RhPd14In [Amm2] was studied in DFT-r2SCAN, where its volume equals 15.2 Å³ per atom.